Calculations on a neutral native As interstitial (Asᵢ) in ordered AlSb₀.₂₅P₀.₂₅As₀.₅ (space group Pm, #6) (supercell size: 32 atoms) with LAK (remark: doubtful) yield a net spin moment of the cell of 1 μB.